Simulation summary

## clean tungsten (110) versus OH-terminated amorphous HfO₂ (6.7 OH/nm²), initial uptake of tetrakis(dimethylamido)hafnium after the inhibitor benzaldehyde (100 Pa; a layer with a one-molecule gap in each cell wherever it stays), precursor at 10 Pa
transition-state theory on rev-vdW-DF2//r²SCAN+rVV10 (no better than guessing on published processes) results
remark: this method missed its lab check on sticking probabilities; first steps on ideal surfaces, not a film's selectivity; one patch of a glass that a learned potential made; this approach missed its lab check on selectivity; uptake on W(110) may be too high
log10 of the W(110)/HfO₂ uptake rate ratio at 150 °C: 0.0
log10 of the W(110)/HfO₂ uptake rate ratio at 250 °C: 0.0
log10 of the W(110)/HfO₂ uptake rate ratio at 350 °C: -0.1